Mg₃N₂ (P6₃/mmc, #194), -2.25% (0001) biaxial strain by SG4 -> volume per atom 12.1 A^3/atom
Cu3Sn (P63/mmc), +1.5% shear strain between [1-100] and [11-20] by PBEsol (remark: without LO-TO splitting) -> highest Γ-point phonon frequency 229 cm-1